Computed values

Formula	Functional	Result
vertical MoSSe/WSe2 heterostructure of monolayers	r2SCAN+rVV10	binding energy 17.6 meV/Å²; spacing 3.55 Å; interface dipole 0.0189 eV
vertical MgPSe3/BiTeCl heterostructure of monolayers	r2SCAN+rVV10	binding energy 10.0 meV/Å²; spacing 3.42 Å